Calculated properties

U2Ni12P7 (P-6) by r2SCAN → formation energy -0.70 eV atom⁻¹
CrReO4 (I41md) by r2SCAN+U → formation energy -2.01 eV atom⁻¹
RbSrLaI6 (P312) by r2SCAN+rVV10 → formation energy -1.73 eV atom⁻¹
SrPbV2O6 (I4mm) by r2SCAN+U → formation energy -2.47 eV atom⁻¹
BaAlBO4 (F-43m) by r2SCAN → formation energy -3.06 eV atom⁻¹
Na2GeSe3 (C2/m) by r2SCAN → formation energy -0.87 eV atom⁻¹
YSF (R-3m) by PBE → formation energy -2.99 eV atom⁻¹
Mn2FeCl6 (Pnnm) by HSE06 → formation energy -1.49 eV atom⁻¹
MgZrF6 (Fm-3m) by r2SCAN+rVV10 → formation energy -3.98 eV atom⁻¹
2H-WTe2 (P63/mmc) by r2SCAN+rVV10 → formation energy -0.07 eV atom⁻¹ [experimental value: WTe2 (Pmn21): formation enthalpy = -38 kJ/mol, or -0.131 eV/atom (single crystal, 298.15 K, fluorine combustion calorimetry)]
CsRb2K2Br5 (C2/m) by r2SCAN+rVV10 → formation energy -1.93 eV atom⁻¹
Pb2InCl5 (Amm2) by HSEsol → formation energy -1.07 eV atom⁻¹
calcium metaborate(I) by HSE06 → formation energy -2.81 eV atom⁻¹ [experimental value: formation enthalpy = -2031 kJ/mol (298 K)]
YHgTl (P-3m1) by r2SCAN → formation energy -0.43 eV atom⁻¹
Ti8Ru3Si5 (I422) by r2SCAN → formation energy -0.74 eV atom⁻¹
Li2CoO3 (C2/c) by r2SCAN+U → formation energy -1.68 eV atom⁻¹
Mg7Ag13 (Imm2) by r2SCAN → formation energy -0.11 eV atom⁻¹
RbEuAs2O7 (R3) by r2SCAN → formation energy -1.97 eV atom⁻¹
K2Sr3O4 (P-3m1) by r2SCAN → formation energy -2.31 eV atom⁻¹
thallium(I) orthovanadate (R3m) by r2SCAN → formation energy -1.69 eV atom⁻¹
Mg2TiB6 (P6/mmm) by PBE → formation energy -0.41 eV atom⁻¹
Li2TaN2F (Pmmn) by r2SCAN → formation energy -1.88 eV atom⁻¹
ThNi5Be4Si4 (I4/mcm) by r2SCAN → formation energy -0.54 eV atom⁻¹
K2AgVSe4 (Fddd) by r2SCAN+rVV10 → formation energy -0.95 eV atom⁻¹